Simulation summary

| crystal | system | method | remark | result |
|---|---|---|---|---|
| surface reaction HCO* → CH* + O* on the Si-terminated PtSi(011) surface (axes b < a < c) | - | harmonic transition-state theory on rev-vdW-DF2 | this method missed its lab check on barriers; the surface itself rearranges | log10(k$_{rev}$/s⁻¹) at 300 °C, per site at unit coverages 3.9 |
| the reaction SiN(CH3)2* → N(CH3)2* + Si* on Si-terminated tetragonal WSi2(112) | - | harmonic transition-state theory on optB88-vdW//rev-vdW-DF2 | the same calculation in rev-vdW-DF2 missed its lab check on barriers; no saddle, as the path falls straight to the products | log10(k$_{rev}$/s⁻¹) at 300 °C, per site at unit coverages 8.1 |
| reaction Ta(NH3)Cp(CO)2* → Ta(NH3)Cp(CO)* + CO* on N-terminated ε-TaN(10-11) | - | harmonic transition-state theory on rev-vdW-DF2 | this method missed its lab check on barriers; the barrier may be far too high, as the path may not begin at the reactant's lowest pose; an earlier saddle may be higher | log10(k$_{rev}$/s⁻¹) at 300 °C, per site at unit coverages 6.3 |
| surface reaction CH$_3$OH(ads) + F(ads) → CH$_3$O(ads) + HF(ads) on Mo(110) bearing 10.7 preadsorbed F per nm² | 1.12 nm² cell | harmonic transition-state theory on optB88-vdW//rev-vdW-DF2 | the same calculation in rev-vdW-DF2 missed its lab check on clean surfaces' barriers; an adsorbed state may be short-lived; the layer has a lower arrangement that the search missed | log10(k$_{rev}$/s⁻¹) at 300 °C, per site at unit coverages 10.6 |
| reaction SiBr* → Br* + Si* on Si-terminated hexagonal MoSi2(10-11) | - | harmonic transition-state theory on optB88-vdW//rev-vdW-DF2 | the same calculation in rev-vdW-DF2 missed its lab check on barriers; the surface itself rearranges | log10(k$_{rev}$/s⁻¹) at 300 °C, per site at unit coverages 5.7 |
| C$_2$H$_6$ dissociation (C$_2$H$_6$* → 2 CH$_3$*) on the Si termination of IrSi(011) (b < a < c setting) | - | harmonic transition-state theory on RPBE//rev-vdW-DF2 | - | log10(k$_{rev}$/s⁻¹) at 300 °C, per site at unit coverages -11.8; log₁₀ of the surface reaction probability per collision from the gas phase at 300 °C -20.4 |
| reaction Ru(cyclo[C(CHCH3)CHCHCHCH])(EtCp)* → Ru(EtCp)* + cyclo[C(CHCH3)CHCHCHCH]* on Al-terminated RuAl(100) | - | harmonic transition-state theory on optB88-vdW//rev-vdW-DF2 | the same calculation in rev-vdW-DF2 missed its lab check on barriers | log10(k$_{rev}$/s⁻¹) at 300 °C, per site at unit coverages 0.9 |
| the reaction Ti(CH3)* → Ti(CH2)* + H* on Al-terminated γ-TiAl(110) | - | harmonic transition-state theory on RPBE//rev-vdW-DF2 | the barrier may be too low, as DFT didn't follow the whole path | log10(k$_{rev}$/s⁻¹) at 300 °C, per site at unit coverages 5.8 |
| cleavage of one Al–I bond of Al(acac)I2* to yield Al(acac)I* and I* on the Al/Rh-terminated (110) surface of RhAl | acac: acetylacetonate | harmonic transition-state theory on optB88-vdW//rev-vdW-DF2 | the same calculation in rev-vdW-DF2 missed its lab check on barriers; a pose with a barely broken bond is lower; the barrier may be too low, as DFT didn't follow the whole path | log10(k$_{rev}$/s⁻¹) at 300 °C, per site at unit coverages 10.5 |
| COH* → CO* + H* on the Al-terminated Al$_3$Ta(110) surface | - | harmonic transition-state theory on rev-vdW-DF2 | this method missed its lab check on barriers; a lower minimum than the products' lies just after the saddle | log10(k$_{rev}$/s⁻¹) at 300 °C, per site at unit coverages 1.5 |
| the reaction Ti(cyclo[CCHCHCHCH])* → Ti* + cyclo[CCHCHCHCH]* on Si-terminated C54-TiSi2(111) precovered with 2.2 Ti(Cp) per nm² | 1.82 nm² cell | harmonic transition-state theory on optB88-vdW//rev-vdW-DF2 | the same calculation in rev-vdW-DF2 missed its lab check on clean surfaces' barriers; the program warned about an electronic state; only an estimate, as no saddle converged | log10(k$_{rev}$/s⁻¹) at 300 °C, per site at unit coverages 9.6 |
| splitting of an adsorbed C$_2$H$_6$ molecule into 2 CH$_3$ adspecies on Co/Si-terminated CoSi$_2$(110) | - | harmonic transition-state theory on RPBE//rev-vdW-DF2 | - | log10(k$_{rev}$/s⁻¹) at 300 °C, per site at unit coverages -10.3; log₁₀ of the surface reaction probability per collision from the gas phase at 300 °C -28.0 |
| decomposition of adsorbed SiCl$_3$I to adsorbed SiCl$_2$I and adsorbed Cl on silicon-terminated HfSi(210) (indexed with b < c < a) | - | harmonic transition-state theory on optB88-vdW//rev-vdW-DF2 | the same calculation in rev-vdW-DF2 missed its lab check on barriers; it probably has a faster way to split; no saddle was found on the path | log10(k$_{rev}$/s⁻¹) at 300 °C, per site at unit coverages 3.1; log₁₀ of the surface reaction probability per collision from the gas phase at 300 °C 0.0 |
| surface reaction Zn(C$_2$H$_5$)Cl_ads → ZnCl_ads + C$_2$H$_5$_ads over Ru(0001) | - | harmonic transition-state theory on r2SCAN+rVV10//rev-vdW-DF2 | the same calculation in rev-vdW-DF2 missed its lab check on barriers; only an estimate, as no saddle converged; a reactant or product has no intact minimum | log10(k$_{rev}$/s⁻¹) at 300 °C, per site at unit coverages -6.8 |
| NH* → H* + N* on F-precovered Rh(111) (13.9 F/nm²) | 1.01 nm² cell | harmonic transition-state theory on optB88-vdW//rev-vdW-DF2 | the same calculation in rev-vdW-DF2 missed its lab check on clean surfaces' barriers; an adsorbed atom has sunk below the surface | log10(k$_{rev}$/s⁻¹) at 300 °C, per site at unit coverages 6.5 |
| reaction NH* + O* → OH* + N* on Si-terminated NiSi$_2$(111) | - | harmonic transition-state theory on r2SCAN+rVV10//rev-vdW-DF2 | the same calculation in rev-vdW-DF2 missed its lab check on barriers; a lower minimum than the products' lies just after the saddle | log10(k$_{rev}$/s⁻¹) at 300 °C, per site at unit coverages 11.7 |